DFT results

Y2Pd12BiSb (I4/mmm)
functional: DFT (r2SCAN)
density: 10.92 g/cm³
mean distance to the nearest neighbour: 2.844 Å
lattice constant a: 8.114 Å
lattice constant c: 8.248 Å
mean distance from Sb to its 12 nearest neighbours: 2.860 Å
mean distance from Bi to its 12 nearest neighbours: 2.909 Å

Ti2La4N4TeS3 (Amm2, orthorhombic)
functional: hybrid DFT (HSE06)
density: 5.772 g/cm³
mean distance to the nearest neighbour: 2.398 Å
lattice constant a: 5.761 Å
lattice constant b: 5.762 Å
lattice constant c: 16.14 Å
mean distance from S to its nearest neighbour: 2.519 Å

K2H2SeS (P1)
functional: DFT-PBEsol
density: 1.624 g/cm³
mean distance to the nearest neighbour: 2.001 Å
lattice constant a: 6.705 Å
lattice constant b: 6.786 Å
lattice constant c: 9.806 Å
mean distance from Se to its nearest neighbour: 1.486 Å

BeCd4SeS4 (P1)
functional: DFT (r2SCAN)
density: 4.735 g/cm³
mean distance to the nearest neighbour: 2.347 Å
lattice constant a: 5.751 Å
lattice constant b: 6.953 Å
lattice constant c: 6.996 Å
mean distance from Se to its nearest neighbour: 2.284 Å

NiCuCo2P2 (P-4m2, tetragonal)
functional: DFT (r2SCAN)
density: 7.630 g/cm³
mean distance to the nearest neighbour: 2.173 Å
mean distance from Ni to its 8 nearest neighbours: 2.343 Å
mean distance from Cu to its 8 nearest neighbours: 2.343 Å

Ni3FeMn8As4 (P-43m, cubic)
functional: DFT-PBEsol
density: 8.749 g/cm³
mean distance to the nearest neighbour: 2.454 Å
lattice constant a: 5.691 Å
mean distance from Fe to its 8 nearest neighbours: 2.447 Å
mean distance from Ni to its 8 nearest neighbours: 2.470 Å

HgCdCu4Si2O8 (Pm, monoclinic)
functional: DFT (r2SCAN)
density: 6.518 g/cm³
mean distance to the nearest neighbour: 1.802 Å
lattice constant a: 5.232 Å
lattice constant b: 6.467 Å
lattice constant c: 5.658 Å
β of the conventional cell: 90.61 °

GaAl3Pt2Sr2Si2 (C2, monoclinic)
functional: DFT (r2SCAN)
density: 6.529 g/cm³
mean distance to the nearest neighbour: 2.627 Å
lattice constant a: 6.001 Å
lattice constant b: 10.90 Å
lattice constant c: 6.003 Å
β of the conventional cell: 90.42 °